[MACE-MPA-0 (machine-learned potential)] monoclinic Zr3SiO8 [P2/m, no. 10]: formation energy = -3.20 eV/atom
[DFT (PBE)] hexagonal SnPtBa [P-6m2, no. 187]: formation energy = -0.77 eV/atom
[SevenNet-l3i5 (machine-learned potential)] B32 InNa: formation energy = -0.17 eV/atom
[MACE-MPA-0 (machine-learned potential)] SnAlGe2 [Pmm2]: formation energy = 0.18 eV/atom